Calculated properties

| formula | symmetry | system | functional | remark | N↑ − N↓ in the atom's Voronoi cell [electrons] |
|---|---|---|---|---|---|
| HfO2 | Pca21 | C on O's site next to N on O's site, charge 0, spin 1/2, on the O site with 4 Hf at a mean 2.18 Å and the O site with 4 Hf at a mean 2.18 Å, about C1 symmetry, nucleus: N with 1 C at 1.45 Å and 4 Hf at 2.13 to 2.53 Å, part of the defect, 1.45 Å from the atom with the most spin | r2SCAN on HSE06 geometries | the electron may be partly the host's own | 0.147 |